Simulation summary

According to r²SCAN, CuReO4Cl (space group #59) has a largest atomic moment of 0.58 μB and a magnetisation of 0.00 T.